DFT results

1. TiPtSi in F-43m, pressurized to 12 GPa: HSE06 hybrid DFT calculated band gap 1.7 eV
2. MgSiAsP in I2<sub>1</sub>2<sub>1</sub>2<sub>1</sub>: GGA-PBEsol mean electron mass 0.34 m_e
3. Si<sub>4</sub>GeC<sub>3</sub> in P-43m, +0.8% (001) biaxial strain: rMS-RPBEl density of states within about 0.2 eV of the Fermi level 0.135 states/eV per atom, energy relative to the unstrained cell 1.395 meV/atom, mean in-plane stress, positive in tension 2.306 GPa
4. Ge9C in R3m: r2SCAN meta-GGA (remark: without LO-TO splitting) top optical phonon 636 cm-1
5. CoPtH<sub>6</sub> in R-3: r2SCAN meta-GGA density of states within about 0.2 eV of the Fermi level 0.073 states/eV per atom, spin polarisation near the Fermi level 99.93 %, largest spin moment on one atom 0.906 μB
6. SnSTe in C2/m, -0.8% biaxial strain in the (100) plane: HSE06 hybrid DFT calculated band gap 0.0 eV
7. Ag<sub>2</sub>TiSe<sub>3</sub> in Imm2: GGA-PBEsol transverse speed of sound in a polycrystal 1.228 km/s, elastic Debye temperature 142.3 K
8. Cs<sub>2</sub>Li<sub>2</sub>SeTe in P4mm: AM05 hole mass (harmonic mean over directions) 0.837 m_e